DFT results

Task: estimate the r2SCAN and r2SCAN+rVV10 result for Ga2MgTe3Se (space group P1) (remark: signs depend on the cell's orientation).
Answer: electro-optic coefficient r12 -0.62 pm/V, electro-optic coefficient r61 -0.40 pm/V, electro-optic coefficient r32 0.38 pm/V, electro-optic coefficient r62 0.30 pm/V, electro-optic coefficient r21 0.21 pm/V and electro-optic coefficient r33 -0.13 pm/V

Q: What does r2SCAN and r2SCAN+rVV10 give for defect chalcopyrite In2CdTe4 (remark: signs depend on the cell's orientation)?
A: The electro-optic coefficient r41 is -6.03 pm/V, the electro-optic coefficient r63 is -5.73 pm/V, the electro-optic coefficient r51 is 1.22 pm/V and the electro-optic coefficient r13 is 1.05 pm/V.

Q: What does DFT-r2SCAN give for Ge-III (remark: signs depend on the cell's orientation)?
A: The electro-optic coefficient r41 is -0.07 pm/V.

Q: What does DFT-r2SCAN give for tetragonal CdP2 (remark: signs depend on the cell's orientation)?
A: The electro-optic coefficient r41 is 0.09 pm/V.

Q: What does DFT-r2SCAN give for MgCa2P2 (space group Cmc21) (remark: signs depend on the cell's orientation)?
A: The electro-optic coefficient r23 is 1.59 pm/V, the electro-optic coefficient r42 is 1.14 pm/V, the electro-optic coefficient r13 is 0.47 pm/V, the electro-optic coefficient r33 is -0.46 pm/V and the electro-optic coefficient r51 is -0.30 pm/V.

Task: estimate the DFT-r2SCAN result for YAgSeS (space group P21) (remark: signs depend on the cell's orientation).
Answer: electro-optic coefficient r22 1.00 pm/V, electro-optic coefficient r61 -0.81 pm/V, electro-optic coefficient r43 0.77 pm/V, electro-optic coefficient r52 0.58 pm/V, electro-optic coefficient r63 0.57 pm/V and electro-optic coefficient r32 0.41 pm/V

Q: What does r2SCAN and r2SCAN+rVV10 give for SnGe3Se4 (space group Pm) (remark: signs depend on the cell's orientation)?
A: The electro-optic coefficient r33 is 4.28 pm/V, the electro-optic coefficient r11 is 1.42 pm/V, the electro-optic coefficient r51 is 0.79 pm/V, the electro-optic coefficient r13 is 0.78 pm/V, the electro-optic coefficient r62 is -0.67 pm/V and the electro-optic coefficient r53 is 0.32 pm/V.

Task: estimate the DFT-r2SCAN result for half-Heusler ZrNiSn (space group F-43m) (remark: signs depend on the cell's orientation).
Answer: electro-optic coefficient r41 1.46 pm/V

Task: estimate the DFT-r2SCAN result for GaPO3Se (space group P1) (remark: signs depend on the cell's orientation).
Answer: electro-optic coefficient r53 -1.54 pm/V, electro-optic coefficient r31 -1.47 pm/V, electro-optic coefficient r62 1.46 pm/V, electro-optic coefficient r21 1.26 pm/V, electro-optic coefficient r13 1.17 pm/V and electro-optic coefficient r63 -1.12 pm/V

Task: estimate the r2SCAN and r2SCAN+rVV10 result for CsDySiS4 (space group P212121) (remark: signs depend on the cell's orientation).
Answer: electro-optic coefficient r52 0.70 pm/V, electro-optic coefficient r63 0.30 pm/V and electro-optic coefficient r41 0.26 pm/V

Q: What does r2SCAN and r2SCAN+rVV10 give for In2Se3 (space group Cc) (remark: signs depend on the cell's orientation)?
A: The electro-optic coefficient r33 is -12.5 pm/V, the electro-optic coefficient r23 is 5.91 pm/V, the electro-optic coefficient r21 is -5.30 pm/V, the electro-optic coefficient r62 is -5.10 pm/V, the electro-optic coefficient r42 is 4.09 pm/V and the electro-optic coefficient r13 is 3.55 pm/V.

Q: What does DFT-r2SCAN give for ScYGe2O7 (space group C2) (remark: signs depend on the cell's orientation)?
A: The electro-optic coefficient r41 is 0.39 pm/V and the electro-optic coefficient r12 is -0.17 pm/V.

Task: estimate the DFT-r2SCAN result for Cu4Ga3AlSe8 (space group P1) (remark: signs depend on the cell's orientation).
Answer: electro-optic coefficient r21 2.48 pm/V, electro-optic coefficient r31 -2.40 pm/V, electro-optic coefficient r62 2.40 pm/V, electro-optic coefficient r53 -2.33 pm/V, electro-optic coefficient r63 1.79 pm/V and electro-optic coefficient r41 1.74 pm/V

Q: What does r2SCAN and r2SCAN+rVV10 give for SnO (space group Pmn21) (remark: signs depend on the cell's orientation)?
A: The electro-optic coefficient r23 is 2.48 pm/V, the electro-optic coefficient r42 is 1.66 pm/V, the electro-optic coefficient r33 is 0.83 pm/V, the electro-optic coefficient r51 is 0.82 pm/V and the electro-optic coefficient r13 is -0.48 pm/V.

Q: What does r2SCAN and r2SCAN+rVV10 give for PO2F (space group P212121) (remark: signs depend on the cell's orientation)?
A: The electro-optic coefficient r41 is 0.47 pm/V, the electro-optic coefficient r63 is 0.45 pm/V and the electro-optic coefficient r52 is 0.39 pm/V.

Task: estimate the DFT-r2SCAN result for Al4Sc2Sr6O15 (space group C2) (remark: signs depend on the cell's orientation).
Answer: electro-optic coefficient r32 -0.12 pm/V and electro-optic coefficient r43 -0.03 pm/V

Q: What does DFT-r2SCAN give for Mg4P6ON12 (space group I-43m) (remark: signs depend on the cell's orientation)?
A: The electro-optic coefficient r41 is -1.21 pm/V.

Q: What does DFT-r2SCAN give for Ba4Nb2TeO12 (space group R3m) (remark: signs depend on the cell's orientation)?
A: The electro-optic coefficient r51 is -8.52 pm/V, the electro-optic coefficient r33 is -6.39 pm/V, the electro-optic coefficient r13 is -3.63 pm/V and the electro-optic coefficient r22 is -3.26 pm/V.

Task: estimate the DFT-r2SCAN result for La4CaSi3O13 (space group P63) (remark: signs depend on the cell's orientation).
Answer: electro-optic coefficient r33 1.35 pm/V, electro-optic coefficient r13 -0.98 pm/V, electro-optic coefficient r41 -0.56 pm/V and electro-optic coefficient r51 -0.13 pm/V

Task: estimate the DFT-r2SCAN result for Sn2BaO3 (space group C2) (remark: signs depend on the cell's orientation).
Answer: electro-optic coefficient r22 3.25 pm/V, electro-optic coefficient r41 3.19 pm/V, electro-optic coefficient r12 3.05 pm/V, electro-optic coefficient r61 -2.15 pm/V, electro-optic coefficient r32 2.08 pm/V and electro-optic coefficient r63 1.10 pm/V

Task: estimate the DFT-r2SCAN result for CsB3O5 (space group P212121) (remark: signs depend on the cell's orientation).
Answer: electro-optic coefficient r41 1.62 pm/V, electro-optic coefficient r63 1.61 pm/V and electro-optic coefficient r52 1.57 pm/V

Task: estimate the DFT-r2SCAN result for half-Heusler PtScSb (remark: signs depend on the cell's orientation).
Answer: electro-optic coefficient r41 5.82 pm/V

Q: What does DFT-r2SCAN give for CaLaGa3S7 (space group P21) (remark: signs depend on the cell's orientation)?
A: The electro-optic coefficient r63 is 1.58 pm/V, the electro-optic coefficient r52 is 0.97 pm/V, the electro-optic coefficient r32 is -0.56 pm/V, the electro-optic coefficient r43 is -0.56 pm/V, the electro-optic coefficient r12 is -0.41 pm/V and the electro-optic coefficient r22 is 0.24 pm/V.

Q: What does DFT-r2SCAN give for TaSeO5 (space group P1) (remark: signs depend on the cell's orientation)?
A: The electro-optic coefficient r12 is -0.87 pm/V, the electro-optic coefficient r63 is -0.60 pm/V, the electro-optic coefficient r41 is 0.59 pm/V, the electro-optic coefficient r42 is 0.53 pm/V, the electro-optic coefficient r23 is -0.45 pm/V and the electro-optic coefficient r33 is 0.44 pm/V.